Computed values

Task: estimate the mBJ result for monoclinic MgZnGe2O6 (space group Cm) (remark: doubtful).
Answer: hole mass (harmonic mean over directions) 2.422 m_e

Task: estimate the GLLB-SC result for trigonal SnGe2SeTe2 (space group P3m1).
Answer: hole mass (harmonic mean over directions) 0.334 m_e

Q: What does PBEsol+D3(BJ) give for monoclinic Sb3GaSeS3Te2 (space group Cm)?
A: The hole mass (harmonic mean over directions) is 0.493 m_e.

Task: estimate the GLLB-SC result for monoclinic TiSn2S6 (space group C2/m).
Answer: hole mass (harmonic mean over directions) 0.561 m_e

Q: What does DFT-PBE give for ScAlO3 (space group R3c)?
A: The hole mass (harmonic mean over directions) is 1.103 m_e, the shear modulus (Hill average) is 98.38 GPa, the Young's modulus (Hill average) is 249.3 GPa, the elastic constant C11 is 363.6 GPa, the elastic constant C12 is 164.1 GPa and the elastic constant C13 is 89.65 GPa.
In the lab, ScAlO3 (perovskite, Pnma) shows a shear modulus of 140 GPa (isotropic aggregate value).

Task: estimate the vdW-DF-cx result for rhombohedral indium monotelluride (space group R3m) (remark: doubtful: the gap is so narrow that the bands may be inverted).
Answer: hole mass (harmonic mean over directions) 0.070 m_e
As measured, InTe (tetragonal, I4/mcm) has a hole mass of 0.26 m_e.

Task: estimate the DFT-r2SCAN result for orthorhombic ScIn2N3 (space group Cmc21) (remark: doubtful).
Answer: hole mass (harmonic mean over directions) 3.425 m_e

Task: estimate the PBE+D3(BJ) result for InGaSe2 (space group C2/m).
Answer: hole mass (harmonic mean over directions) 0.265 m_e, shear modulus (Hill average) 18.94 GPa, Young's modulus (Hill average) 46.77 GPa and Poisson's ratio (Hill average) 0.235